Computed values

La₄Y₂C₃Se₃ [C2/m, no. 12] by r²SCAN => average distance from Y to its 3 nearest neighbors 2.585 Å, average distance from La to its 3 nearest neighbors 2.738 Å